{"formula": "bare Co(0001) surface", "case": "surface Co atom (bonded to 9 Co, and to Mo of the adsorbate; 0.2 Å below the adsorbate-free surface's top heavy atom) beside the adsorbed product of the step MoCl4* → MoCl3* + Cl* (earlier: MoCl5 dissociates at its bond to Cl), surface coverage 1.19 nm⁻²", "xc": "r²SCAN ΔSCF on r²SCAN+rVV10 geometries", "remark": "its lab check passed, but had no case like this; the product may have lower forms; about the mean of a spin-split line", "binding energy offset of the cobalt 2p3/2 photoemission peak from the substrate's own peak [eV]": 0.25, "Co 2p3/2 XPS shift due to initial-state effects, measured from the substrate's own peak [eV]": 0.21, "relaxation contribution to the Co 2p3/2 chemical shift with respect to the substrate peak [eV]": 0.04}
{"formula": "(111)-oriented CoSi2 with a bare surface ending in the atomic planes Si, Co, Si", "case": "surface Co atom (bonded to 7 Si, and to Ti of the adsorbate; 0.4 Å below the adsorbate-free surface's top heavy atom) beside intact adsorbed TiCl4, surface coverage 0.91 nm⁻²", "xc": "r²SCAN ΔSCF on r²SCAN+rVV10 geometries", "remark": "its lab check passed, but had no case like this; at best metastable, as a reacted form is lower", "binding energy offset of the cobalt 2p3/2 photoemission peak from the substrate's own peak [eV]": 0.24, "Co 2p3/2 XPS shift due to initial-state effects, measured from the substrate's own peak [eV]": 0.37, "relaxation contribution to the Co 2p3/2 chemical shift with respect to the substrate peak [eV]": -0.13}